Simulation summary

Li8P2BrCl in P2/m, neutral P vacancy (site 2 of 2), 24-atom cell; DFT (PBEsol); mean outward shift of the defect site's first shell of neighbours 0.027 Å; largest shift of a host atom 0.195 Å
Ga2InSb3 in #156, neutral Ga vacancy (VGa) (site 2 of 2), 24 atoms per supercell; DFT (PBE); mean outward shift of the defect site's first shell of neighbours -0.272 Å; largest shift of a host atom 0.399 Å